Crystal & Space group & System & Functional & Remark & Result \\
\hline
IrCo & R-3m & -1.5% biaxial strain in the (0001) plane & SevenNet-l3i5 (machine-learned potential) & not the ground state & mean atomic volume 12.5 Å³ per atom \\
In2AlN3 & C2/m & - & PBE & - & mean atomic volume 11.7 Å³ per atom \\
PtNiGeSi & Pmc21 & - & PBEsol & - & formation energy -0.52 eV per atom \\
BiSb3Te6 & R3m & -1.5% biaxial strain in the (0001) plane & LDA & - & mean atomic volume 31.4 Å³ per atom \\
CrTaN2 & P4/mmm & spins alternating (001) planes & WC & doubtful: it includes the strain energy of another functional's geometry & E − E(FM start) 90.50 meV per Cr atom \\
Ga3AlN3As & Amm2 & - & PBE & - & formation energy -0.28 eV per atom \\
Ba3SiS & P3m1 & at 2 GPa & PET-MAD-S 1.6 (machine-learned potential) & - & mean atomic volume 35.0 Å³ per atom \\
ordered SrZr0.5Ti0.5O3 & Fm-3m & - & PBEsol & - & ρ_calc 5.288 g/cm3; average distance from each atom to its closest neighbor 2.138 Å; a-axis lattice constant 8.018 Å; ⟨d⟩ from the Sr site to its 12 NNs 2.835 Å \\
Ga7Te10 & R32 & -2.4% uniaxial strain along [1-100] & PBEsol & - & E_strain 2.181 meV atom⁻¹; uniaxial stress σ (positive in tension) -0.885 GPa \\
ZnSnO3 & R3m & +2.4% biaxial strain in the (0001) plane, other dimensions held & PET-MAD-S 1.6+D3(BJ) (machine-learned potential) & - & E_strain 15.55 meV atom⁻¹; mean in-plane stress (negative in compression) 8.487 GPa \\
NaInPI & R3m & - & PET-OMat-S (machine-learned potential) & - & mean atomic volume 28.6 Å³ per atom \\
Cr3P & I-42m & -2% biaxial strain in the (110) plane & PBE & - & DOS near E_F (about ±0.4 eV) 1.000 states/eV per atom; mean in-plane stress (negative in compression) -10.24 GPa \\